Crystal  Space group  Method  Remark  Result
cubic NbCo₂Ge  #225  r2SCAN meta-GGA  -  density 8.996 g cm⁻³; mean nearest-neighbour (NN) spacing 2.571 angstrom; cell parameter a 5.937 angstrom; Ge-site bond length averaged over the 8 nearest neighbours 2.571 angstrom
KNaNb2O6  Cm  DFT-LDA  doubtful  m_e* 0.38 mₑ